Simulation summary

| crystal | case | method | remark | ΔE<sub>B</sub>(Si 2p) relative to the same atom in the defect-free system [eV] | Si 2p chemical shift due to initial-state effects, relative to the same atom in the defect-free system [eV] | final-state (screening) contribution to the Si 2p binding energy shift relative to the same atom in the defect-free structure [eV] |
|---|---|---|---|---|---|---|
| SiO<sub>2</sub> film on (11-20)-oriented 4H-SiC | Si atom (bonded to 1 H at 1.46 Å, 2 O at 1.63 to 1.64 Å and 1 C at 1.88 Å; 1.7 Å from the defect's centre; 0.7 Å into the amorphous SiO2 from the interface) at an O vacancy (charge +2; 1.7 Å into the amorphous SiO2 from the interface) in a stack | PBEsol ΔSCF on HSE06 geometries | atoms' shifts narrowly missed their lab check; one small model of the interface; a bond of the stack has broken; a final state kept from drawing electrons into an empty level; the frozen core made Si's shifts 12% too large in test molecules | 0.45 | 0.55 | -0.10 |